First-principles data

ωB97M-V/SMD//B3LYP-D4 with no outer waters predicts that the water-solvated [MoO₂(C₂HO₄)₂(H₂O)] complex (distorted octahedral, singlet, ligand bound by 3 carboxyl O, protonated at carboxyl O ×2; ligand, in any protonation state: oxalate) has an intrinsic atomic orbital charge on Mo of 1.88 e, a mean intrinsic atomic orbital charge per oxalate ligand of -0.48 e, a mean intrinsic atomic orbital charge per oxo ligand of -0.51 e, an intrinsic atomic orbital charge on the water ligand of 0.10 e and an intrinsic atomic orbital charge on the most positive H of 0.458 e.
HSE06-D3(BJ)//r²SCAN+rVV10 predicts that the etch reaction CaO(s) + 2 HCl(g) + 2 NH3(g) → CaCl2(NH3)2(g) + H2O(g) of CaO(s) (Fm-3m) (remark: only r2SCAN+rVV10 has a lab check's verdict) has an overall reaction energy per atom removed of -1.01 eV.
HSE06 gives Ni substituting for La in hexagonal La₂O₃ (P-3m1) (spin-polarized, total moment 4 μB at charge state +1 and 3 μB at charge state 0) (remark: the same atoms are lower as another defect; the host also self-traps holes; such energies were too low in their lab check) a vertical photoionization energy (hole release from charge +1) of 1.86 eV.
PBE0-D3(BJ)//ωB97X-D3(BJ) gives the gas-phase ion-pair formation e⁻ + SeMe(tBu) → SeMe⁻ + tBu⁺ + e⁻ (remark: not checked against measurements) a thermochemical threshold energy at 0 K of 7.46 eV.
ωB97X-D3(BJ) predicts that the reactant complex of the gas-phase ligand exchange Ni(acac)2 + Al(CH3)3 → Ni(acac)(CH3) + Al(acac)(CH3)2 (triplet; acac: acetylacetonate) (remark: a ground state's spin is unsure) has an entropy at 298 K and 1 bar relative to the separated reactants of -195.5 J/(mol K).
r2SCAN predicts that an O atom (bonded to 2 In and 1 Zn; to 2 In and 2 Zn without the defect; 2.32 Å from the defect) at an O vacancy with one H 4.0 Å away (charge -1; as H on metal; the missing O was bonded to 2 In and 1 Ga; the metals nearest to the vacant site are Zn at 1.7 Å, In at 2.0 Å, In at 2.5 Å, Zn at 3.0 Å and Ga at 3.5 Å) in amorphous InGaZnO4 (cooled at 270 K/ps) (remark: such values missed their lab check; a learned potential made the glass; it may ionize in a larger cell; metals trap two of the electrons, and in HSE06 such forms are almost never as stable as charge +1) has a quadrupole coupling C_Q of ¹⁷O of 6.24 MHz and a field-gradient asymmetry η of 0.29.
transition-state theory on r²SCAN+rVV10 with PBEsol's prefactor gives Co/Ru(0001) (single adatom, B step, triangular microfacet) (remark: this method missed its lab check on barriers; the program warned about an electronic state; the slab's magnetism may be an artefact) a rate per path of hopping on the terrace (25 °C) of 1.1e+09 s⁻¹, a rate per path of hopping on the terrace (100 °C) of 5.6e+09 s⁻¹, a rate per path of hopping on the terrace (250 °C) of 3.5e+10 s⁻¹ and a rate per path of hopping on the terrace (400 °C) of 9.7e+10 s⁻¹.
HSE06 gives Cu on Ge's site in diamond-cubic Ge (Fd-3m) (at the measured lattice, charge 0, spin 1/2, about Cs symmetry, nucleus: Ge with 4 Ge at 2.45 to 2.46 Å, 6.17 Å from the atom with the most spin, mean of 2 alike) (remark: probably depends on the cell's size; sensitive to the k-mesh; rough, as it's sensitive to the k-mesh; the isotropic part lacks core polarization) an isotropic ⁷³Ge hyperfine coupling a of -3.31 MHz and an axial ⁷³Ge hyperfine coupling b (A∥ = a + 2b) of -2.08 MHz.
r2SCAN predicts that an O atom (bonded to 2 Ga and 1 Zn; 3.40 Å from the defect) at interstitial H (charge +1; as a hydroxyl; nearest metals Zn at 2.4 Å, Ga at 2.4 Å, Ga at 2.6 Å, Zn at 2.6 Å and Ga at 2.8 Å) in amorphous Ga-Zn-O with Ga:Zn = 2:1 (remark: not checked against measurements; a learned potential made the glass; includes a lasting rearrangement of the glass; without the cell's charged background, about 0.2 eV higher per unit of positive charge; with the core hole its sign may differ) has an initial-state O 1s binding-energy shift (relative to its element's mean in the defect-free film) of -0.09 eV and an initial-state O 1s binding-energy shift (relative to the same atom without the defect) of 0.05 eV.
PBE0-D3(BJ)//ωB97X-D3(BJ) gives the gas-phase protolysis BI2CH3 + HI → BI3 + CH4 a reaction enthalpy at 298 K of -40.2 kJ/mol.
RPBE//rev-vdW-DF2 predicts that the reaction CF3C(O)2CHC(CF3)O* → CHC(CF3)O* + CF3C(O)O* on Rh(100) (remark: not checked against measurements) has a reaction energy (each species adsorbed separately) of -1.53 eV.
RPBE//rev-vdW-DF2 gives the reaction (EtCp)* → cyclo[C(CH2CH2)CHCHCHCH]* + H* on Ir(100) (remark: not checked against measurements) a reaction energy (each species adsorbed separately) of -0.10 eV.
r2SCAN predicts that an O atom (bonded to 2 In, 1 Ga and 1 Zn; 2.94 Å from the defect) at interstitial H (charge +1; as a hydroxyl; nearest metals Ga at 2.3 Å, Ga at 2.6 Å, In at 2.6 Å, In at 3.0 Å and Ga at 3.0 Å) in amorphous In-Ga-Zn-O (In:Ga:Zn = 2:3:1) (remark: not checked against measurements; a learned potential made the glass; without the cell's charged background, about 0.2 eV higher per unit of positive charge; with the core hole its sign may differ) has an initial-state O 1s binding-energy shift (relative to its element's mean in the defect-free film) of 0.23 eV and an initial-state O 1s binding-energy shift (relative to the same atom without the defect) of -0.05 eV.
r2SCAN gives an O atom (bonded to 3 In and 1 Zn; 3.68 Å from the defect) at an O vacancy holding one H (charge +1; as H on metal; the missing O was bonded to 4 In; nearest metals In at 2.1 Å, In at 2.2 Å, In at 2.4 Å, In at 2.8 Å and Zn at 3.7 Å) in amorphous In-Zn-O with In:Zn = 2:1 (remark: not checked against measurements; a learned potential made the glass; the structure isn't a minimum in HSE06; without the cell's charged background, about 0.2 eV higher per unit of positive charge; with the core hole its sign may differ) an initial-state O 1s binding-energy shift (relative to its element's mean in the defect-free film) of 0.18 eV and an initial-state O 1s binding-energy shift (relative to the same atom without the defect) of -0.04 eV.
DLPNO-CCSD(T)/CBS//B3LYP-D4 plus ωB97M-V/SMD solvation gives H₂F₃⁻ attack on Si(OH)F₂-OH in aqueous solution with Si–O bond cleavage (microsolvated by 3 extra waters, 1 mol/L etchant, associative route) (remark: this method missed its lab check) a Gibbs energy of the product complex relative to the separated reactants (25 °C) of -61.9 kJ/mol.
harmonic transition-state theory on rev-vdW-DF2 predicts that OH(ads) → H(ads) + O(ads) on Al/Rh-terminated RhAl(110) with a preadsorbed O coverage of 8.9 nm⁻² (surface cell area 1.01 nm²) (remark: this method missed its lab check on clean surfaces' barriers; the surface itself rearranges; the layer rearranges into a higher form than its reference, and a lower one may exist; the barrier may be too high, as the path starts above the reactants' lowest state; may include a further rebuilding of the surface) has a log10 of the backward rate constant in s⁻¹ (300 °C, per site at unit coverages) of 4.6.